{"formula": "CaPtPdIn", "sg": "F4̄3m, #216", "case": "point defect Cd_Ca, site fraction 1/8", "xc": "PBEsol", "near-Fermi-level density of states (DOS, window half-width ≈ 0.4 eV) [states/eV per atom]": 0.441}
{"formula": "ScPo", "sg": "P6₃/mmc, #194", "case": "(112̄0) facet, 4.0 Å thick film", "xc": "r2SCAN", "E_vac − E_F [eV]": 3.7}
{"formula": "MgZrRhAl", "sg": "F4̄3m, #216", "case": "point defect Rh_Mg⁰, calculated in a cell of 32 atoms", "xc": "r2SCAN0", "remark": "doubtful", "M_tot per cell [μ_B]": 0.250, "largest local magnetic moment (spin contribution) [μ_B]": 0.122}
{"formula": "BaPdAg2", "sg": "R-3m", "case": "(11-20) surface, 4.6 Å film", "xc": "HSE06", "near-Fermi-level density of states (DOS, window half-width ≈ 0.2 eV) [states/eV per atom]": 0.373}
{"formula": "VNbCSn", "sg": "P6̄m2, #187", "case": "(112̄0) facet, 7.9 Å thick film", "xc": "SevenNet-l3i5 (machine-learned potential)", "surface energy per unit area [J/m2]": 1.7}
{"formula": "β-InSe", "sg": "P6₃/mmc, #194", "case": "point defect Cd_In, site fraction 1/16", "xc": "PBEsol+D3(BJ)", "remark": "doubtful: the moment doesn't fit the electron count, so bands are partly filled on this k-mesh", "M_tot per cell [μ_B]": 0.553, "largest local magnetic moment (spin contribution) [μ_B]": 0.068}
{"formula": "In₆Sn₇", "sg": "R3̄m, #166", "case": "(0001) facet, 10.1 Å thick film", "xc": "WC", "E_vac − E_F [eV]": 4.0}
{"formula": "RuRhCoAl", "sg": "P3m1, #156", "case": "(112̄0) facet, 5.4 Å thick film", "xc": "PBEsol+DMFT", "maximum long-time d-shell magnetic moment in the paramagnetic phase [μ_B]": 1.628, "largest instantaneous d-electron local moment [μ_B]": 1.927, "mass enhancement m*/m": 3.155}
{"formula": "Sr2SbBr", "sg": "I41/amd", "case": "(101) surface, 5.8 Å film", "xc": "LDA", "calculated smallest direct gap [eV]": 1.605}
{"formula": "Ba2Au6Ge3", "sg": "P-62m", "case": "(10-10) surface, 6.8 Å film", "xc": "r2SCAN+SOC", "remark": "doubtful: it includes the strain energy of another functional's geometry", "surface energy per unit area [J/m2]": 0.7}
{"formula": "Sc2Pd3Al", "sg": "P-3m1", "case": "(10-10) surface, 11.7 Å film", "xc": "HSEsol", "calculated energy band gap [eV]": 0.0}
{"formula": "HfTi5C3N3", "sg": "P4mm", "case": "neutral C vacancy (site 3 of 3), 48-atom cell", "xc": "PBEsol", "near-Fermi-level density of states (DOS, window half-width ≈ 0.4 eV) [states/eV per atom]": 0.324}
{"formula": "Ta₅WMo₄", "sg": "P4/mmm, #123", "xc": "EAM (force field)", "frequency of the lowest Γ-point optical mode (negative values denote imaginary frequencies) [cm⁻¹]": 51.15}
{"formula": "Ba₂AuCu", "sg": "Amm2, #38", "case": "point defect V_Ba⁰ (6-fold site), calculated in a cell of 24 atoms", "xc": "HSE06", "near-Fermi-level density of states (DOS, window half-width ≈ 0.4 eV) [states/eV per atom]": 0.585}
{"formula": "InB₄P₅", "sg": "Imm2, #44", "case": "point defect Cd_In, site fraction 1/5", "xc": "HSE06", "substitutional energy [eV]": -0.1}
{"formula": "AgCu₅", "sg": "Amm2, #38", "xc": "BEEF-vdW", "calculated energy band gap [eV]": 0.0}